Computed values

| crystal | symmetry | system | method | remark | result | observed |
|---|---|---|---|---|---|---|
| Mo | Im-3m | (734) surface, unreconstructed, vicinal to (211) | DFT (PBEsol) | not checked against measurements | E_surf 3.3 J m⁻² | Mo (bcc, Im-3m): mean surface energy = 2.2 J/m² |
| Σ49 (853)[-111] symmetric tilt grain boundary in bcc Ta | - | - | DFT (PBEsol) | the same calculation in r2SCAN missed its lab check | interfacial energy of the grain boundary 1.142 J m⁻² | - |
| amorphous phase of In-Ga-Zn-O with 3:1:2 cation stoichiometry | - | O atom (bonded to 2 In, 1 Ga and 1 Zn; 2.75 Å from the defect) at interstitial H (charge +1; as a hydroxyl; nearest metals Ga at 2.7 Å, In at 2.8 Å, In at 2.8 Å, In at 2.8 Å and Zn at 2.9 Å) | LAK on r2SCAN geometries | such values missed their lab check; a learned potential made the glass; includes a lasting rearrangement of the glass | electric quadrupole coupling constant C_Q of the O-17 nucleus 2.91 MHz | - |
| Ga-doped 3C-SiC (F-43m, 4.5×10²⁰ cm⁻³, 0.926% of C sites substituted) | - | periodic array of neutral dopants, at the undoped r2SCAN lattice, no spin-orbit coupling | r2SCAN meta-GGA | not checked against measurements | Ga contribution to the conduction band minimum 1.0 %; conduction band edge spin splitting (minority minus majority) 0.005 eV | - |
| the reaction CHCH2OH* → CCH2OH* + H* on Ir(111) | - | - | harmonic transition-state theory on r2SCAN+rVV10//rev-vdW-DF2 | the same calculation in rev-vdW-DF2 missed its lab check on barriers | log10(kf/s⁻¹) at 200 °C 9.8; log10(kf/s⁻¹) at 300 °C 10.3; log10(kf/s⁻¹) at 400 °C 10.7; log10(k_rev/s⁻¹) at 300 °C, per site at unit coverages 4.3 | - |
| reaction CO* → C* + O* on Rh(111) precovered with 4.0 CHC per nm² | - | 1.01 nm² cell | RPBE//rev-vdW-DF2 | the barrier may be too high, as the path starts above the reactants' lowest state; the surface itself rearranges; the layer rearranges into a higher form than its reference, and a lower one may exist | apparent activation energy relative to the gas-phase reactant 2.07 eV; coverage-induced shift of the transition-state energy from its clean-surface value, both relative to the gas phase 0.62 eV | - |
| YF3 (010) | - | reaction Y* + 3 F* + 2 SiH4(g) → Y vacancy + YH2F(g) + 2 SiH3F(g) at a top Y atom (originally bonded to 8 F), 1.66 nm² cell | r2SCAN+rVV10 | this method missed its lab check on which materials etch | total reaction energy per atom removed 9.14 eV | - |
| [In(NH2OH)(H2O)5]3+ = [In(NH2OH)(OH)(H2O)4]2+ + H+ (aqueous) | - | ligand, in any protonation state: hydroxylamine | r2SCAN-D4/SMD//B3LYP-D4 with no outer waters and a literature proton hydration energy | the same calculation in ωB97M-V/SMD missed its lab check; the method's mean absolute error on like measurements is 4.0 log units | negative base-10 logarithm of the acid dissociation constant at 25 °C -1.9 | - |
| NaPt3O4 | Pm-3n | r2SCAN structure | HSE06 + Boltzmann transport with a constant mean free path | not checked against measurements | three-axis average of the transverse orbital MR at a field-mean free path product of 100 T nm 1.3 %; three-axis average of the transverse orbital MR at a field-mean free path product of 1000 T nm 33 %; orbital LMR at B × MFP = 100 T nm (mean of three axes) 0.16 %; orbital LMR at B × MFP = 1000 T nm (mean of three axes) 1.9 % | - |
| the reaction AlH(acac)* → AlH* + acac* on Al/Co-terminated CoAl(110) | - | acac: acetylacetonate | rev-vdW-DF2 | a much lower path may exist; an earlier saddle may be higher | Al-C separation at the saddle point for the dissociating bond 2.79 Å; TS imaginary mode frequency with a frozen slab (absolute value) 84 cm⁻¹; transition-state net Bader charge of the adsorbate -0.51 e; ZPE(TS) − ZPE(reactant state) -0.07 eV | - |
| intermediate in the aqueous oxidation of the Si-H bond of Si(SiH3)3-H (a cluster model of silicon) by H2O2 with NH3 | - | 3 further explicit waters, etchant at 1 mol/L, its parts already together, multistep oxidation; at this point: adduct | B3LYP-D4/C-PCM | - | Si-H bond distance (bond to the leaving group) 1.575 Å; Si–O bond distance (new bond) 2.025 Å; angle between the newly formed bond and the leaving-group bond 176 deg | - |
| the reaction cyclo[CH2CH2CH2CHCH]* → cyclo[CH2CH2CHCHCH]* + H* on Al/Rh-terminated RhAl(110) | - | - | harmonic transition-state theory on optB88-vdW//rev-vdW-DF2 | the same calculation in rev-vdW-DF2 missed its lab check on barriers | log10(kf/s⁻¹) at 200 °C 4.8; log10(kf/s⁻¹) at 300 °C 6.3; log10(kf/s⁻¹) at 400 °C 7.4; log10(k_rev/s⁻¹) at 300 °C, per site at unit coverages 6.8; log10 of the reaction probability per incident gas molecule at 300 °C -1.7 | - |